Calculated properties

[GW (G0W0 from PBE)] AlBAs2 (R3m): calculated band gap Eg = 1.06 eV